formula  space group  case  functional  remark  total spin moment m$_s$ of the cell [μB]  maximum local spin moment [μB]
PbSi2C3  P63mc  neutral Pb vacancy, 36-atom cell  BLYP  doubtful: the moment doesn't fit the electron count, so bands are partly filled on this k-mesh  0.890  0.667